DFT results

ScAgGeO4 in I-4 by TASK → harmonic mean of the directional hole effective masses 4.424 m_0
CdZnMgSe2Te in P1 by vdW-DF-cx (remark: doubtful) → harmonic mean of the directional hole effective masses 0.297 m_0
MgLiSb in P6_3mc by EV93 → harmonic mean of the directional hole effective masses 0.286 m_0
LiRbTe in P-6m2 by r²SCAN (remark: doubtful) → harmonic mean of the directional hole effective masses 0.837 m_0
PbAlBHfSe6 in R3 by HSE06 → harmonic mean of the directional hole effective masses 0.632 m_0
Ag2CsCl2I in P2_1/m by PBEsol (remark: doubtful) → harmonic mean of the directional hole effective masses 1.812 m_0
ZrGe3Si2N8 in R-3m by MS0 → harmonic mean of the directional hole effective masses 0.918 m_0
BiNa2LiBr6 in R3 by r²SCAN+D3(BJ)-ATM → harmonic mean of the directional hole effective masses 2.962 m_0
lithium thioindate in R-3m by r²SCAN (remark: doubtful) → harmonic mean of the directional hole effective masses 0.723 m_0
ordered Ge0.125Si0.875C in F-43m by PBEsol → harmonic mean of the directional hole effective masses 0.512 m_0, GH 181.6 GPa, Young's modulus (Voigt–Reuss–Hill average) 425.9 GPa, C11 381.1 GPa, C12 134.7 GPa
BaB2SiO6 in R-3 by r²SCAN → harmonic mean of the directional hole effective masses 4.573 m_0
BiZnBaH in P3m1 by r²SCAN-L → harmonic mean of the directional hole effective masses 0.086 m_0